Q: What does r2SCAN give for CrK₂Ni₂Se₄ (C2/m)?
A: The plasma frequency is 1.78 eV, the rms Fermi velocity is 3.24 ×10⁵ m/s, the resistivity times mean free path is 56.0 ×10⁻¹⁶ Ω m², the lowest plasma frequency is 0.09 eV, the highest plasma frequency is 2.26 eV and the resistivity times mean free path along best axis is 29.9 ×10⁻¹⁶ Ω m².

Task: estimate the r2SCAN result for Ge₆Lu₄Zn₅ (Cmc2₁).
Answer: plasma frequency 1.33 eV, rms Fermi velocity 4.21 ×10⁵ m/s, resistivity times mean free path 126 ×10⁻¹⁶ Ω m², lowest plasma frequency 1.00 eV, highest plasma frequency 1.50 eV and resistivity times mean free path along best axis 102 ×10⁻¹⁶ Ω m²

Q: What does r2SCAN give for Nb₂Ni₂Pd (P4/mbm)?
A: The plasma frequency is 3.59 eV, the rms Fermi velocity is 2.71 ×10⁵ m/s, the resistivity times mean free path is 12.0 ×10⁻¹⁶ Ω m², the lowest plasma frequency is 3.11 eV, the highest plasma frequency is 4.39 eV and the resistivity times mean free path along best axis is 7.78 ×10⁻¹⁶ Ω m².

Task: estimate the r2SCAN result for Ir₄NiRh (P4/mmm).
Answer: plasma frequency 7.81 eV, rms Fermi velocity 5.81 ×10⁵ m/s, resistivity times mean free path 4.94 ×10⁻¹⁶ Ω m², lowest plasma frequency 6.94 eV, highest plasma frequency 8.21 eV and resistivity times mean free path along best axis 4.47 ×10⁻¹⁶ Ω m²